Calculated properties

With rev-vdW-DF2, we obtain for SiH3OC(CH3)(CHC(CH3)(O)) adsorbed on Mo(110) (remark: a lower, chelated state may have been missed; some starts fell apart, so it may be short-lived) a nearest-neighbour C_ads–Mo_surf distance of 2.23 Å, a nearest-neighbour O_ads–Mo_surf distance of 2.10 Å, a nearest-neighbour Si_ads–Mo_surf distance of 2.57 Å, a nearest-neighbour H_ads–Mo_surf distance of 1.80 Å, a longest C–C bond in the adsorbed species of 1.52 Å and an intra-adsorbate C–O bond length of 1.42 Å.